## A-type La2O3, Cr substituting for La, charge -2, spin 5/2, about C1 symmetry, nucleus: O with 1 Cr at 2.03 Å and 3 La at 2.35 to 2.43 Å, 2.03 Å from the atom with the most spin, mean of 2 alike
PBEsol on HSE06 geometries results
remark: this charge is never the stable one; the ground state is unsure
¹⁷O isotropic hyperfine coupling constant: 1.12 MHz
axial component of the ¹⁷O hyperfine tensor, (A∥ − A_iso)/2: 1.08 MHz
oxygen-17 quadrupole coupling constant (QCC): -1.58 MHz
net spin within the atom's Voronoi cell: 0.090 electrons

## amorphous 5:1:6 indium-gallium-zinc oxide, O atom (bonded to 1 In and 2 Ga; 3.66 Å from the defect) at interstitial H (charge +1; as a hydroxyl; nearest metals Zn at 2.4 Å, Zn at 2.4 Å, In at 2.6 Å, Ga at 2.7 Å and In at 2.9 Å)
r2SCAN results
remark: not checked against measurements; a learned potential made the glass; without the cell's charged background, about 0.2 eV higher per unit of positive charge; with the core hole its sign may differ
initial-state oxygen 1s core-electron binding energy minus its mean value in the film without defects: 0.48 eV
initial-state oxygen 1s core-electron binding energy minus that of the same atom without the defect: -0.40 eV

## reaction AlH(N(CH3)2)2* → Al(N(CH3)2)2* + H* on Al/Ru-terminated RuAl(110)
harmonic transition-state theory on RPBE//rev-vdW-DF2 results
log10 of the forward rate constant in s⁻¹ at 200 °C: 10.6
log10 of the forward rate constant in s⁻¹ at 300 °C: 11.1
log10 of the forward rate constant in s⁻¹ at 400 °C: 11.5
log10 of the reaction probability per gas-surface collision at 300 °C: 0.0

## the aqueous conversion of [VO(C4H4O6)(OH)(H2O)2] (distorted octahedral, singlet, ligand bound by 1 alcohol O and 1 carboxyl O, protonated at alcohol O and carboxyl O) to [VO(C4H4O6)(OH)(H2O)] (octahedral, singlet, ligand bound by 1 alcohol O, 1 alcohol OH and 1 carboxyl O, protonated at carboxyl O and coordinated alcohol O), balanced by liquid water; ligand, in any protonation state: L-tartrate
PBE0-D3(BJ)/SMD//B3LYP-D4 with no outer waters results
remark: not checked against measurements
standard free energy change ΔG° at 25 °C: 3.7 kJ/mol

## amorphous 4:1:1 indium-gallium-zinc oxide, O atom (bonded to 3 In and 1 Ga; 2.97 Å from the defect) at interstitial H (charge +1; as a hydroxyl; nearest metals Ga at 2.3 Å, Ga at 2.6 Å, In at 2.7 Å, Zn at 3.2 Å and In at 3.2 Å)
LAK on r²SCAN geometries results
remark: such values missed their lab check; a learned potential made the glass
¹⁷O NMR quadrupolar coupling parameter C_Q: -2.70 MHz

## MoOCl3(ads) → MoCl3(ads) + O(ads) on Mo(110) at a H precoverage of 10.7 nm⁻², surface cell area 1.12 nm²
harmonic transition-state theory on RPBE//rev-vdW-DF2 results
remark: it may split as it lands; may be too fast, as any rise to the separated fragments isn't counted
log10 of the forward rate constant in s⁻¹ at 200 °C: 10.3
log10 of the forward rate constant in s⁻¹ at 300 °C: 10.7
log10 of the forward rate constant in s⁻¹ at 400 °C: 11.0

## monoclinic HfO2, defect pair of Sn substituting for Hf and Nb substituting for Hf, charge 0, spin 1/2, about C1 symmetry, nucleus: Sn with 7 O at 2.03 to 2.36 Å, part of the defect, 3.4 Å from the atom with the most spin
DD-PBE0 on HSE06 geometries results
remark: the isotropic part lacks core polarization
¹¹⁹Sn isotropic hyperfine parameter: -1294 MHz
anisotropic part (A∥ − a)/2 of the ¹¹⁹Sn hyperfine interaction: -10.3 MHz

## alpha-quartz SiO2 (P3221), B on Si's site next to P on Si's site, net spin 0 μB at charge 0 and 1 μB at charge -1, in a metastable form at charge 0
DD-r²SCAN results
remark: one charge is never the lowest (negative U); such values missed their lab check
vertical photoionization energy for electron emission from charge state -1: 5.21 eV
vertical emission energy for radiative hole capture at charge state -1: 5.37 eV

## thermal ALD of TiSi2 on Si/Ti-terminated C54-TiSi2(131) (axes a < b < c) from Ti(N(CH3)2)3Cp, then Si3H8, doses: 10 Pa for 2 s then 100 Pa for 10 s, with 5 s purges
a mean-field microkinetic model on r²SCAN+rVV10//rev-vdW-DF2 (worse than guessing on published processes) results
remark: this model missed its lab check; the precursor already loosens a ligand as it lands; the model has no sink for the precursor's carbon, so any that stays limits growth; saturation is unsure, as dense layers rebuild the surface; no growth of TiSi2, with solid SiC favoured; that may be false, as this functional puts deposition too far uphill
net Si gain per ALD cycle at a substrate temperature of 400 °C: 0.00 atoms/nm²
net Ti gain per ALD cycle at a substrate temperature of 400 °C: 0.00 atoms/nm²

## amorphous InGaZnO4, reaction Ga-O + HCl → Ga-Cl + H-O of one molecule with one Ga-O bond, mean over 3 typical bonds
PBE0-D3(BJ) on r²SCAN+rVV10 geometries results
remark: the same calculation in r2SCAN+rVV10 missed its lab check on reaction energies; a learned potential made the glass; the search is unsure in glasses with a metal; many such bonds gave no path; at some sites the attacked bond doesn't fully break; at some sites it includes a lasting rearrangement of the glass
energy of reaction from the separated gas molecule and glass, negative when energetically favored: 1.19 eV

## adsorbed CO on a bare monoclinic WO3 (001) surface, intact molecule, surface coverage 0.92 nm^-2
r²SCAN+rVV10 results
shortest adsorbate–surface C–W distance: 2.53 Å
largest change in C–O bond distance upon adsorption: -0.007 Å

## AlN(0001) slab with a mixed top termination of 75% Al–NH2 and 25% Al–NH3, C atom (in CO2; bonded to 2 O, and to N of the surface) of reacted CO2 (turned into CH2NO2 (with NH2 from the slab, on Al)), adsorption density 1.00 nm⁻²
PBEsol ΔSCF on r²SCAN+rVV10 geometries results
remark: its lab check passed, but had no case like this; the slab has an unscreened polarization field; the slab's own field lowers the top's lines by roughly 0.55 eV against the substrate's; other products may be lower; less sure, as electrons probably drifted into a level that the hole pulls down
C 1s binding energy (referenced to the vacuum level of the adsorbate-free surface, calibrated to one measured line): 293.26 eV

## β-Ga2O3 (C2/m), K substituting for Ga, charge +2, spin 2, on the Ga site with 4 O at a mean 1.84 Å, about C1 symmetry, nucleus: K with 5 O at 2.23 to 3.12 Å, part of the defect, 2.23 Å from the atom with the most spin
DD-PBE0 on HSE06 geometries results
remark: a lower, rearranged state exists; the ground state is unsure
CQ(³⁹K): 3.91 MHz
net spin within the atom's Voronoi cell: 0.078 electrons

## a 4-atom Al cluster on bare Ge(100), with buckled dimers (p(2×2)), lowest form found, unreacted with the surface
PBEsol results
remark: the same calculation in r2SCAN+rVV10 missed its lab check; the intact adatom is only metastable
−E_form per atom of the adsorbed cluster, relative to isolated adatoms (positive = stable): 0.52 eV

## TaC (Fm-3m), Ar trapped at a vacancy of Ta, Ar next to 6 C and 12 Ta, including the vacancy's formation, Ar taken from Ar gas, removed Ta referred to the pure element
RPBE on rescaled r²SCAN geometries results
remark: not checked against measurements
dissolution energy neglecting zero-point vibrations: 11.67 eV
energy of solution corrected for zero-point vibrations using r2SCAN frequencies: 11.73 eV

## gallium phosphide GaP (F-43m), Zn_Ga substitutional defect in the Ga core of a pure-edge Lomer dislocation, Burgers vector 1/2⟨110⟩, line along ⟨110⟩, glide plane (001), core structure: 5/7 ring, one defect per 15.4 Å of line
r2SCAN results
remark: not checked against measurements; includes the potential of a charged line, which depends on the cell; the crystal between the cell's cores is strongly sheared
ε(+1/-1) − E_VBM,bulk at the core: 0.46 eV